DFT results

Calculations on Mg4CuO5 in Pnnm, orthorhombic with DFT-r2SCAN yield a magnetization M of 0.0 Bohr magnetons per atom.
With DFT-PBEsol, we obtain for BiY3O3 in C2/m, monoclinic a crystallographic density Dx of 6.76 g/cm³ and an energy relative to competing phases of 18 meV per atom.
Calculations on KSrTiTaN4 in P4/nmm with DFT-HSE06 yield a calculated Eg^dir of 1.34 eV.
Calculations on Ga2Pt3Si4 in P4/mbm, tetragonal with DFT-r2SCAN yield a crystallographic density Dx of 9.67 g/cm³, a cohesive energy of 5.10 eV per atom and a DOS at EF of 0.23 per eV per atom.
Calculations on SrLaNiSn in Pnma with DFT-r2SCAN (remark: the magnetic order is undecided) yield a magnetization M of 0.1 Bohr magnetons per atom.
With r2SCAN+U+rVV10, we obtain for W3Sb2O12 in P63, hexagonal a magnetization M of 0.0 Bohr magnetons per atom.
With DFT-r2SCAN, we obtain for Gd3BiO6 in P-3m1 a bulk modulus B of 139 GPa.
With DFT-r2SCAN, we obtain for IrCoB4 in Pmm2, orthorhombic a magnetization M of 0.0 Bohr magnetons per atom.
With r2SCAN+U+rVV10, we obtain for a (110) slab of MoSiO5 in Pnma, orthorhombic an ionization potential (IP) of 8.7 eV.
With DFT-r2SCAN, we obtain for ZnEuLa2O5 in I4/mcm, tetragonal a formation enthalpy of -3.0 eV per atom.
With DFT-r2SCAN, we obtain for TaThN3 in Pnma, orthorhombic a crystallographic density Dx of 11.54 g/cm³, an energy relative to competing phases of -174 meV per atom and a cohesive energy of 7.36 eV per atom.
Calculations on a (10-11) slab of Au2Pt6LuNaB2 in P6/mmm, hexagonal with DFT-r2SCAN yield a WF of 4.6 eV.
Calculations on La7MgMn4Fe3O24 in R3 with r2SCAN+U yield a formation enthalpy of -2.9 eV per atom.
Calculations on the (11-20) surface of millerite (NiS) in R3m with DFT-r2SCAN yield a WF of 5.6 eV.
Calculations on ZnRb2Se2 in Ibam, orthorhombic with DFT-HSE06 yield a calculated Eg^dir of 3.20 eV and a calculated E_gap with SO coupling of 3.08 eV.
With DFT-r2SCAN, we obtain for Al5Nb2Zr2Mg in R-3m, rhombohedral a bulk modulus B of 121 GPa.
With DFT-r2SCAN, we obtain for NiMgSi in P4/nmm, tetragonal a magnetization M of 0.0 Bohr magnetons per atom.
With DFT-r2SCAN, we obtain for Au4Ti4C3 in P4/mmm, tetragonal a crystallographic density Dx of 11.28 g/cm³, an energy relative to competing phases of 135 meV per atom, a cohesive energy of 5.57 eV per atom and a DOS at EF of 0.35 per eV per atom.
With revTPSS, we obtain for TaW2Os in P4/nmm a magnetization M of 0.0 Bohr magnetons per atom.
Calculations on Y2N in R-3m with DFT-r2SCAN yield a bulk modulus B of 80 GPa.
Calculations on GaHg3F6 in R-3m, rhombohedral with r2SCAN+rVV10 yield a crystallographic density Dx of 7.49 g/cm³, an energy relative to competing phases of 128 meV per atom and a cohesive energy of 2.93 eV per atom.
With r2SCAN+rVV10, we obtain for AlIn2Cs3Te6 in I4/mcm, tetragonal a formation enthalpy of -0.9 eV per atom.
With r2SCAN+rVV10, we obtain for BeCdSn2As4 in I-42m a magnetization M of 0.0 Bohr magnetons per atom.
With DFT-HSE06, we obtain for CuGe10MoTe8Se4 in P3m1, trigonal a calculated E_gap of 0.6 eV.